First-principles data

| Compound | Case | Functional | Remark | Barrier for the forward reaction [eV] | Reverse barrier [eV] | Reaction energy [eV] |
|---|---|---|---|---|---|---|
| O vacancy near the interface between amorphous Al2O3 and bixbyite In2O3(001), Al2O3 on top | 4.8 Å into the bixbyite In2O3 from interface 2, total charge 0, reaction: the O vacancy + H2 → 2 H on its cations | RPBE | one path at one site in one model; not checked against measurements | 0.70 | 1.20 | -0.50 |